DFT results

## amorphous In-Ga-Zn-O (In:Ga:Zn = 10:1:1), In atom (bonded to 6 O; 3.93 Å from the defect) at an O vacancy holding one H (charge +1; as H on metal; the missing O was bonded to 3 In and 1 Zn; nearest metals In at 2.1 Å, In at 2.2 Å, Zn at 2.4 Å, In at 2.8 Å and In at 3.4 Å)
DFT (r2SCAN) results
remark: not checked against measurements; a learned potential made the glass; without the cell's charged background, about 0.2 eV higher per unit of positive charge; with the core hole its sign may differ
initial-state In 1s binding-energy shift (relative to its element's mean in the defect-free film): 0.21 eV
initial-state In 1s binding-energy shift (relative to the same atom without the defect): 0.12 eV

## Mg_Ga–O_N pair at the 180° (101̄0) domain wall in wurtzite GaN, the zigzag inversion boundary IDB*, charge 0, defect at (0.333, 0.667, 0) and (0.333, 0.667, -0.5) of the non-polar parent's cell, one defect per 99 Å² of wall
r2SCAN+rVV10 results
shortest bond of Mg (at its best place at the wall): 2.01 Å
Bader charge of Mg (at its best place at the wall): 1.70 e
shortest bond of O (at its best place at the wall): 1.98 Å
Bader charge of O (at its best place at the wall): -1.42 e
shortest bond of Mg (in its preferred domain): 2.01 Å
Bader charge of Mg (in its preferred domain): 1.70 e

## gas-phase reaction Zr(NMe2)3(OEt) → ZrH(NMe2)3 + MeCHO
ωB97M-V//PBE0-D3(BJ) results
remark: not checked against measurements; the saddle lies below the separated products
activation enthalpy at 298 K (one step): 202.7 kJ/mol
Gibbs energy of activation at 298 K and 1 bar (one step): 207 kJ/mol
Gibbs energy of activation at 500 K and 1 bar (one step): 209 kJ/mol
Gibbs energy of activation at 700 K and 1 bar (one step): 210 kJ/mol

## dissociation of adsorbed Al(CH₃CH(CH₂)CH₃)2 into adsorbed Al(CH₃CH(CH₂)CH₃) and CH₃CH(CH₂)CH₃ on Al/Sc-terminated Al₃Sc(111)
optB88-vdW//rev-vdW-DF2 results
remark: the same calculation in rev-vdW-DF2 missed its lab check
activation barrier from the adsorbed reactant: 0.83 eV

## an O dangling bond (backed by one Si) with added CH3 near the interface of SiO2 on Si(001), 4.0 Å into the amorphous SiO2 from interface 1
DFT (r2SCAN) results
remark: one site in one model; the site was built around H, so may be tight; a lower structure may be missing; not checked against measurements
passivation reaction energy (negative if exothermic) exchanging atoms with graphite and H2 molecules (Fermi level at mid-gap of Si): -1.25 eV
passivation reaction energy (negative if exothermic) from CH4, releasing 1/2 H2 (Fermi level at mid-gap of Si): -0.01 eV

## splitting of SiF₃–CH₃ (a cluster mimicking low-k organosilica) at the Si–C bond by HF under aqueous conditions, 6 further explicit waters, etchant at 1 mol/L, associative path
LC-ωPBE-D3(BJ)/SMD//B3LYP-D4 results
remark: this method missed its lab check; the change with temperature is unreliable
log10 of the Eyring rate per bond in s⁻¹ (80 °C, 1 mol/L of etchant): -11.0

## polar Pca2₁ HfO₂ containing Dy on 6.25% of cation sites together with compensating O-site vacancies on 1.56% of O sites, stress-free, one quasi-random Hf30Dy2O63 cell
r2SCAN+rVV10 results
effective coordination number of Dy: 6.4
mean bond length of Dy: 2.266 Å
effective coordination number of Hf: 6.7
mean bond length of Hf: 2.129 Å
effective coordination number of O: 3.4
mean bond length of O: 2.133 Å

## wurtzite Al₀.₆₇Sc₀.₃₃N in which Mg replaces 4.17% of the cations and O replaces 4.17% of the anions, stress-free, one quasi-random Al30Sc16Mg2N46O2 cell, single domain
DFT (LDA) results
remark: not checked against measurements
piezoelectric constant e33: 3.26 C/m²
piezoelectric constant e31: -0.89 C/m²
piezoelectric constant e15: -0.24 C/m²
piezoelectric constant e31,f of a clamped film: -3.70 C/m²

## diamond cubic Si (space group Fd3̄m, no. 227), substitutional Pd, charge -1, spin 1/2, about C1 symmetry, nucleus: Si with 3 Si at 2.34 to 2.38 Å and 1 Pd at 2.36 Å, 2.36 Å from the atom with the most spin
r2SCAN on HSE06 geometries results
remark: not the lowest state that a search found; the ground state is unsure
net spin on the atom (in its Voronoi cell): 0.152 electrons

## Al1 Ni1 (space group Pm3̄m, no. 221), free-standing [110] nanowire (d = 0.47 nm), 6 atoms per repeat, as Al3Ni3
RPBE on rescaled r2SCAN geometries results
remark: this method missed its lab check on elements' work functions
work function: 3.99 eV

## clean Pt(111), reaction Ru(PhEt)(Et-chd) → C16H21Ru* + H* (by C-H scission; Ru(PhEt)(Et-chd) = (1-ethyl-1,4-cyclohexadiene)(ethylbenzene)ruthenium), 1.07 nm² cell
r2SCAN+rVV10 results
remark: crowded by its periodic images; its electronic state is in doubt
C-H distance at the transition state (a bond that the reaction breaks): 1.57 Å
lower bound on the transition state's imaginary frequency: 799 cm-1

## one adsorbed Cu atom at a B-type step (triangular microfacet) of Cu(111) with an alternating Cu–Co step edge
transition-state theory on PBEsol results
remark: the same calculation in r2SCAN+rVV10 missed its lab check on barriers; a lower route may have been missed; the added element's arrangement is assumed; the prefactor is assumed, and may be tenfold off
rate per path of descending the step by exchange (25 °C): 1.2e+09 s⁻¹
rate per path of descending the step by exchange (100 °C): 5.4e+09 s⁻¹
rate per path of descending the step by exchange (250 °C): 3e+10 s⁻¹
rate per path of descending the step by exchange (400 °C): 7.6e+10 s⁻¹

## adsorbed Al(N(CH₃)₂)Cl on RhAl(110) with mixed Al/Rh termination
r2SCAN+rVV10//rev-vdW-DF2 results
remark: the same calculation in rev-vdW-DF2 missed its lab check
formation energy (against Al(s), CH4(g), NH3(g), HCl(g) and H2(g)): -1.72 eV

## removal of one neutral iodine atom from gaseous HfI₃⁻ to leave HfI₂⁻
ωB97M-V//ωB97X-D3(BJ) results
remark: not checked against measurements; includes a large, rough spin-orbit shift; a ground state's spin is unsure; spin-contaminated
dissociation energy at 0 K: 3.51 eV

## bare monoclinic-phase HfO₂ (1̄11) substrate, Zr atom (bonded to 4 Cl, and to 2 O of the surface) of intact adsorbed ZrCl4, coverage 0.76 per nm²
PBEsol ΔSCF on r2SCAN+rVV10 geometries results
remark: its lab check passed, but had no case like this; partly dissociated, with a bond stretched by over 18%; its calibration, in a metal, may not carry over; less sure for a transition metal in a compound
core-level Zr 3d5/2 binding energy (from the vacuum level of the adsorbate-free surface, calibrated to one measured line): 187.11 eV

## a single W adatom on one layer of pseudomorphic Ta on Mo(110)
DFT-PBEsol results
remark: not checked against measurements; the added element's arrangement is assumed
hopping diffusion barrier in the easiest direction: 0.620 eV

## antipolar orthorhombic Pbca Hf₀.₅Zr₀.₅O₂ with a calcium cation fraction of 3.12% and a compensating oxygen-vacancy concentration of 1.56% of O sites, clamped to the polar phase's (111) plane at -1% biaxial strain, in its own lowest orientation, one quasi-random Zr16Hf15CaO63 cell
HSE06 on r2SCAN+rVV10 geometries results
remark: not checked against measurements
highest filled level relative to the polar Pca21 film's (aligned at the anions): -0.13 eV
lowest empty level relative to the polar Pca21 film's (aligned at the anions): 0.18 eV

## thermal AB-cycle ALD of WSi₂ (A = WCl₆, B = Si₃H₈) on Si-terminated tetragonal WSi₂(112), doses: 10 Pa for 2 s then 100 Pa for 10 s, with 5 s purges
a mean-field microkinetic model on r2SCAN+rVV10//rev-vdW-DF2 (worse than guessing on published processes) results
remark: this model missed its lab check; some by-products' volatility is assumed; saturation is unsure, as dense layers rebuild the surface; no growth of WSi2, with solid WCl2 favoured; that may be false, as this functional puts deposition too far uphill
net Si growth per cycle (200 °C): 0.00 atoms/nm²
net W growth per cycle (200 °C): 0.00 atoms/nm²

## YAuAl (space group Pnma), r2SCAN structure, axes b < a < c
HSE06 + Boltzmann transport with a constant mean free path results
remark: the same calculation in r2SCAN missed its lab check; a component's sign depends on the scattering that is assumed; so anisotropic that a polycrystal's value can lie far from the mean
ordinary weak-field Hall coefficient at 295 K (negative if electron-like) (field along a): 5.45 ×10⁻¹⁰ m³/C
ordinary weak-field Hall coefficient at 295 K (negative if electron-like) (field along b): -2.92 ×10⁻¹⁰ m³/C
ordinary weak-field Hall coefficient at 295 K (negative if electron-like) (field along c): 2.44 ×10⁻¹⁰ m³/C
ordinary weak-field Hall coefficient at 295 K (negative if electron-like) (averaged over directions): 1.66 ×10⁻¹⁰ m³/C

## near-interfacial V_O in an amorphous SiO₂/InGaZnO₄ bilayer, both layers amorphous, 1.2 Å into the amorphous InGaZnO4 from interface 2, at a site bonded to 3 In
hybrid DFT (HSE06) results
remark: one site in one model; one charge is only metastable; the glass itself may hold the carrier; an unsure charge correction; this method missed its lab check
transition level above valence band of amorphous InGaZnO4 (0/-1): 3.51 eV
transition level below conduction band of amorphous InGaZnO4 (0/-1): -0.89 eV
transition level above valence band of amorphous SiO2 (0/-1): 4.67 eV
transition level below conduction band of amorphous SiO2 (0/-1): 2.80 eV

## wurtzite ZnO (space group P63mc), vacancy of Zn next to interstitial H, charge -1, Cs symmetry, local vibrational mode: the 5th highest of 5 found about its light atoms, mostly of atoms other than the defect's H, in a phonon gap
DFT (r2SCAN) results
remark: further local modes may be missing
share of the mode's kinetic energy (on an O 0.98 Å from the defect's H): 0.50
share of the mode's kinetic energy (on a nearby Zn): 0.06
share of the mode's kinetic energy (on the defect's H): 0.03
share of the mode's kinetic energy (on a nearby O): 0.02

## a single Ir adatom on one layer of pseudomorphic Pt on Ir(111)
DFT-PBEsol results
remark: the same calculation in r2SCAN+rVV10 missed its lab check on metal adatoms; functionals disagree on its spin; the added element's arrangement is assumed
adsorption energy from the free atom (negative if bound): -5.069 eV

## fragmentation of an isolated ZnH(NiPr₂) molecule into ZnH⁻ and NiPr₂ upon electron attachment
PBE0-D3(BJ)//ωB97X-D3(BJ) results
remark: not checked against measurements
thermochemical threshold energy at 0 K: 2.17 eV

## Pt5AlP (space group P4/mmm), r2SCAN structure
LAK results
mean Fermi velocity: 7.57 ×10⁵ m/s